DFT results

Formula & Space group & System & experiment & Method & Remark & Result \\
\hline
rhombohedral Zn$_{5}$S$_{2}$Se$_{2}$Te & R3m & (11$\bar{2}$0) facet, film thickness 8.1 Å & - & GGA-PBE & - & surface formation energy 0.2 J/m2 \\
2H-MoSe$_{2}$ & - & neutral interstitial H, supercell of 24 atoms & undoped MoSe2 (2H, P63/mmc): band gap 1.1 eV (indirect, bulk) & PBE+D3(BJ) & - & theoretical largest gap near E$_{F}$ 0.531 eV; theoretical gap between the highest occupied and lowest unoccupied levels 0.000 eV \\
L10 NiFe & P4/mmm & (110) facet, film thickness 5.3 Å & - & EAM (force field) & - & surface formation energy 1.9 J/m2 \\
TaSn$_{2}$S$_{3}$Se$_{3}$ & - & neutral vacancy on the Se sublattice (site 1 of 3) in a sheet, supercell of 27 atoms & - & GGA-PBE & - & electronic density of states near the Fermi level (within about 0.4 eV) 0.244 states/eV per atom \\
orthorhombic Li$_{4}$GeS$_{2}$O$_{2}$ & Cmcm & - & - & GGA-PBE & - & density ρ 2.535 g cm⁻³; mean nearest-neighbour (NN) spacing 2.023 angstrom; a-axis lattice constant 9.653 angstrom; unit cell dimension b 8.310 angstrom; cell length c 6.417 angstrom; average distance between O and its 5 nearest neighbours 2.033 angstrom \\
monoclinic Na$_{4}$TiSnO$_{6}$ & C2 & - & - & PW91 & doubtful: it includes the strain energy of another functional's geometry & formation energy -2.1 eV per atom \\
Cd4ZnS3Se2 & Cm & - & - & r²SCAN & - & a-axis lattice constant 7.169 angstrom; unit cell dimension b 20.97 angstrom; cell length c 4.136 angstrom; density ρ 5.030 g cm⁻³; mean nearest-neighbour (NN) spacing 2.489 angstrom; average distance between Cd and its 4 nearest neighbours 2.595 angstrom \\
CdSe & Fm-3m & - & CdSe (P63mc): shear modulus 15.3 GPa, Young's modulus 50 GPa, Poisson's ratio 0.37 & GGA-PBE & - & Hill shear modulus 27.68 GPa; Young's modulus (Voigt–Reuss–Hill average) 72.15 GPa; elastic constant C$_{11}$ 104.2 GPa; elastic constant C$_{12}$ 39.47 GPa; elastic constant C$_{44}$ 24.95 GPa; Voigt-Reuss-Hill Poisson ratio ν$_{VRH}$ 0.303 \\